Computed values

According to r²SCAN, scandium gold tin germanide (Sc₂Au₂SnGe) [P-4m2] has a lattice constant a of 4.491 Å and a lattice constant c of 6.358 Å.

At the r²SCAN level, tetragonal lanthanum dicarbide(001) [I4/mmm] (9.8 Å film) shows a mean distance to the nearest neighbour of 1.709 Å, a distance between the film's outermost nuclei of 7.821 Å and a shortest distance between two atoms of 1.282 Å.